According to r2SCAN+rVV10, the (0 1 0) orthorhombic Zr2CoSi surface [#26] (15.9 Å slab) has a density of states N(E) averaged over approximately EF ± 0.2 eV of 0.998 states/eV per atom.